formula & space group & system & functional & remark & result & lab value \\
\hline
rock salt titanium nitride & Fm-3m, no. 225 & - & DFT (r2SCAN) & - & D(E) averaged from about 0.4 eV below to about 0.4 eV above EF 0.411 states/eV per atom; Hill-averaged shear modulus GH 205.9 GPa; isotropic Young's modulus in the Voigt–Reuss–Hill (VRH) scheme 501.7 GPa; second-order elastic constant C11 636.0 GPa; second-order elastic constant C12 127.4 GPa; second-order elastic constant C44 178.7 GPa & shear modulus = 192 GPa (cubic), Young's modulus = 450 GPa (298 K), C11 = 625 GPa (cubic), C12 = 165 GPa (cubic), C44 = 163 GPa (cubic) \\
Ti5Si3 & P63/mcm & neutral Ti vacancy (15-fold site), 32-atom cell & DFT-PBEsol & - & D(E) averaged from about 0.4 eV below to about 0.4 eV above EF 0.718 states/eV per atom & - \\
hexagonal pentatantalum trisilicide & - & - & DFT-PBE & - & D(E) averaged from about 0.4 eV below to about 0.4 eV above EF 0.622 states/eV per atom & - \\
cubic rhenium trioxide & - & neutral O vacancy (V_{O}), 32-atom cell & DFT-PBEsol & doubtful & D(E) averaged from about 0.4 eV below to about 0.4 eV above EF 0.340 states/eV per atom & - \\
HfTiNb2N4 & Pmm2 & neutral Ti vacancy, 32-atom cell & DFT (LDA) & - & D(E) averaged from about 0.4 eV below to about 0.4 eV above EF 0.377 states/eV per atom & - \\
trigonal HfWN₂ & P3, no. 143 & neutral W vacancy (V_{W}) (6-fold site), 36-atom cell & r²SCAN+rVV10 & - & D(E) averaged from about 0.4 eV below to about 0.4 eV above EF 0.237 states/eV per atom & - \\
monoclinic TiSnS₂Se₂ & P2/m, no. 10 & Sb dopant on a Sn site (Sb_{Sn}), 1 in 4 & PBE+D3(BJ) & - & D(E) averaged from about 0.4 eV below to about 0.4 eV above EF 0.296 states/eV per atom & - \\
monoclinic Sn₂Si₃Ge₅ & Cm, no. 8 & neutral Si vacancy (V_{Si}) (next to 4 Ge), 30-atom cell & DFT-PBE & - & D(E) averaged from about 0.4 eV below to about 0.4 eV above EF 0.238 states/eV per atom & - \\
rhombohedral GeSi₇ & R3, no. 146 & C dopant on a Ge site (C_{Ge}), 1 in 4 & DFT (r2SCAN) & - & D(E) averaged from about 0.4 eV below to about 0.4 eV above EF 0.091 states/eV per atom & - \\
Heusler LaCu₂In & - & Pt dopant on a Cu site (Pt_{Cu}), 1 in 16 & DFT-PBE & - & D(E) averaged from about 0.4 eV below to about 0.4 eV above EF 0.447 states/eV per atom & - \\
tetragonal SnGeSb₂ & I-42d, no. 122 & - & DFT (LDA) & doubtful: the k-mesh, or the interpolation on it, may be too coarse & D(E) averaged from about 0.4 eV below to about 0.4 eV above EF 0.506 states/eV per atom & - \\
tetragonal La₃In₄Ga & I4/mcm, no. 140 & - & revPBE & - & D(E) averaged from about 0.4 eV below to about 0.4 eV above EF 0.692 states/eV per atom & - \\
CsCl-type MgAu & - & - & DFT (LDA) & - & D(E) averaged from about 0.4 eV below to about 0.4 eV above EF 0.269 states/eV per atom & - \\
monoclinic Pt₄S₂SbSe₅ & Pm, no. 6 & middle pair & vdW-DF & - & D(E) averaged from about 0.4 eV below to about 0.4 eV above EF 0.284 states/eV per atom & - \\
TaNbW₂S₈ & - & freestanding sheet & GFN1-xTB (tight binding) & - & D(E) averaged from about 0.4 eV below to about 0.4 eV above EF 0.525 states/eV per atom & - \\
rhombohedral AuInO₂ & R-3m, no. 166 & neutral interstitial Au (Auᵢ), 28-atom cell & AM05 & - & D(E) averaged from about 0.4 eV below to about 0.4 eV above EF 0.084 states/eV per atom & - \\
cubic CoNi₃Si₈ & Pm-3m, no. 221 & neutral Ni vacancy (V_{Ni}), 24-atom cell & DFT-PBE & - & D(E) averaged from about 0.4 eV below to about 0.4 eV above EF 0.275 states/eV per atom & - \\
Ir2PdNiSi4 & Pm & - & DFT (LDA) & - & D(E) averaged from about 0.4 eV below to about 0.4 eV above EF 0.270 states/eV per atom & - \\
hexagonal titanium arsenide(11-20) surface & P6₃/mmc, no. 194 & 7.2 Å film & DFT-PBE & - & D(E) averaged from about 0.4 eV below to about 0.4 eV above EF 0.782 states/eV per atom & - \\
WMoTe4 & Pmn21 & - & DFT (LDA) & - & D(E) averaged from about 0.4 eV below to about 0.4 eV above EF 0.339 states/eV per atom & - \\
trigonal SnSi₅C₃Ge₃ & P3m1, no. 156 & P dopant on a Ge site (P_{Ge}) (site 3 of 3), 1 in 9 & GFN1-xTB (tight binding) & - & D(E) averaged from about 0.4 eV below to about 0.4 eV above EF 0.121 states/eV per atom & - \\
cubic HfMnCoNi & F-43m, no. 216 & - & DFT-PBE & - & D(E) averaged from about 0.4 eV below to about 0.4 eV above EF 0.856 states/eV per atom; spin polarization near the Fermi level -15.12 %; max. atomic spin moment ms 3.096 μB & - \\
cubic dititanium carbide & Fd-3m, no. 227 & neutral Ti vacancy (V_{Ti}), 24-atom cell & DFT-PBE & - & D(E) averaged from about 0.4 eV below to about 0.4 eV above EF 0.718 states/eV per atom & - \\
monoclinic Si₅C₃Ge₂ & Cm, no. 8 & neutral C vacancy (V_{C}) (site 3 of 3), 30-atom cell & DFT-PBE & - & D(E) averaged from about 0.4 eV below to about 0.4 eV above EF 0.222 states/eV per atom & - \\
cubic Ti₂MoAl & Fm-3m, no. 225 & neutral Mo-on-Al antisite (Mo_{Al}), 32-atom cell & DFT (LDA) & doubtful: the average over energy may be far from the value at the Fermi level itself, and can even change the other way & D(E) averaged from about 0.4 eV below to about 0.4 eV above EF 0.759 states/eV per atom & - \\
trigonal W₂ReO₉ & P-3m1, no. 164 & - & DFT-PBE & - & D(E) averaged from about 0.4 eV below to about 0.4 eV above EF 0.136 states/eV per atom & - \\
SbNbSe₄ & - & freestanding sheet, under +3% of biaxial strain in its plane & DFT (r2SCAN) & - & D(E) averaged from about 0.4 eV below to about 0.4 eV above EF 0.230 states/eV per atom & - \\
WRu & Amm2 & - & revPBE & doubtful: the average over energy may be far from the value at the Fermi level itself, and can even change the other way & D(E) averaged from about 0.4 eV below to about 0.4 eV above EF 0.772 states/eV per atom & - \\
ThPt2Si2 & Immm & neutral Pt vacancy, under -1.2% of biaxial strain in the (100) plane, 25-atom cell & DFT (r2SCAN) & - & D(E) averaged from about 0.4 eV below to about 0.4 eV above EF 0.432 states/eV per atom & - \\
HfTiIr2Si4 & Pm & under +2% of biaxial strain in the (001) plane (on the ordered crystal's own axes) & DFT (LDA) & - & D(E) averaged from about 0.4 eV below to about 0.4 eV above EF 0.534 states/eV per atom & - \\
WHfO4 & P-421m & - & DFT-PBE & - & D(E) averaged from about 0.4 eV below to about 0.4 eV above EF 0.369 states/eV per atom & - \\
tetragonal TiTaNbC₃ & I4mm, no. 107 & - & revTPSS & - & D(E) averaged from about 0.4 eV below to about 0.4 eV above EF 0.325 states/eV per atom & - \\